B2 ZnMn in Pm-3m (on the lattice of TaMn) was studied in HSE06, where its density of states within about 0.2 eV of the Fermi level equals 0.301 states/eV per atom, its spin polarisation near the Fermi level equals -29.78 % and its largest spin moment on one atom equals 4.156 μB. As measured, unstrained Mn0.50Zn0.50 (alloy, β1, CsCl type, Pm-3m) has an ordered moment of 3.4 μB (for Mn, canted, total Mn moment, neutron diffraction).
Within HSE06, Pb2FeO2F2 in I4/mmm is found to have an elastic constant C44 of 26.14 GPa, a largest spin moment on one atom of 3.596 μB, a Poisson's ratio (Hill average) of 0.347, a longitudinal speed of sound in a polycrystal of 4.198 km/s, a transverse speed of sound in a polycrystal of 2.031 km/s and an elastic Debye temperature of 271.5 K.
Within r²SCAN, ScInN2 in I41/amd (+0.75% biaxial strain in the (001) plane) is found to have a strain normal to the (001) plane of -0.631 %.
MgHfZrAg in P4mm was studied in r²SCAN, where its calculated band gap equals 0.0 eV.